Calculated properties

| crystal | space group | case | theory | remark | substitutional energy [eV] |
|---|---|---|---|---|---|
| Ti₂RuZn | P4/mmm | Ga atom occupying a Zn lattice site (GaZn), 1 out of 8 | DFT (LDA) | doubtful: it includes the strain energy of another functional's geometry | -0.60 |
| MgCu₈In₃ | P3m1 | Pb atom occupying an In lattice site (PbIn) (next to 12 Cu, 3 In and 1 Mg), 1 out of 9 | DFT-PBEsol | - | 0.69 |